First-principles data

HSE predicts that CrNa3O4(100) surface (space group I-42m, #121) (10.0 Å thick) (remark: doubtful) has a calculated bandgap energy of 0.89 eV.
r²SCAN predicts that N_O in ClIOPb2 (space group C2/m, #12) (substitution level 1/6) has a total magnetization of the cell of 1 μB and a largest local magnetic moment (spin contribution) of 0.730 μB.
GGA-PBEsol predicts that Te substituting for Se (site 2 of 3) in Pb7S4Se3 (space group P1) (1 in 6) has an energy of substitution of 0.66 eV.
HSE12s gives ZrRh5P (space group P4/mmm) an electronic DOS in a window of about ±0.4 eV centered on the Fermi energy of 0.507 states/eV per atom.